DFT results

Mg14ZnCoO16 [Pmmm] by r2SCAN+U => electron density of states mass 19 m_e, effective density of conduction states at 300 K 2.1e+21 per cm³, distance to the next conduction band of its spin 0.67 eV, hole mass 1.8 m_e, hole density of states mass 3.1 m_e, effective density of valence states at 300 K 1.4e+20 per cm³
C11H7O3Re [P-1] by r2SCAN+rVV10 => field gradient Vzz (Re) 12.2 ×10²¹ V/m², field gradient's asymmetry (Re) 0.27, quadrupole coupling size (Re) 574 MHz, highest NQR line (Re) 170 MHz
AuTe2Cl [Cmcm] by r2SCAN+rVV10 => field gradient Vzz (Te) 35.4 ×10²¹ V/m², field gradient's asymmetry (Te) 0.09, field gradient Vzz (Cl) -5.04 ×10²¹ V/m², field gradient's asymmetry (Cl) 0.40, quadrupole coupling size (Cl) 9.96 MHz, highest NQR line (Cl) 5.11 MHz
La8PtAg2 [C2/m] by r2SCAN => shear modulus 14.3 GPa, Young's modulus 38.2 GPa, Poisson ratio 0.34, density 7.36 g/cm³, hydrostatic bulk modulus 39.3 GPa, universal anisotropy index 0.71
UMoB4 [Cmmm] by r2SCAN => sizes of spin moments (with spin-orbit coupling, U) 1.24 μB
C20H14F4N4O2 [P-1] by r2SCAN+rVV10 shifted to the HSE06 gap => refractive index at 589 nm (at 14° from b) 1.63, refractive index at 589 nm (at 32° from c) 1.85, refractive index at 589 nm (at 42° from a) 1.93
BaSrAuP [F-43m] by r2SCAN+rVV10 => mean Bader basin volume (Ba) 25.4 Å³, mean Bader basin volume (Sr) 19.5 Å³, mean Bader basin volume (Au) 32.6 Å³, mean Bader basin volume (P) 34.7 Å³
SrCdBi2 [I4/mmm] by r2SCAN+rVV10 => bulk modulus 38 GPa
Pt3Te2 [R32] by r2SCAN => shear modulus 37.6 GPa, Young's modulus 102 GPa, Poisson ratio 0.36, density 13.1 g/cm³, hydrostatic bulk modulus 117 GPa, universal anisotropy index 0.26
Hf7Co2Sn2 [Imm2] by r2SCAN => resistivity times mean free path along worst axis 75.0 ×10⁻¹⁶ Ω m²
Mg9Si5 [P63/m] by HSE06 => calculated band gap 0.17 eV
Ba2CaCo2O6 [R-3m] by HSE06 => calculated least direct gap 3.56 eV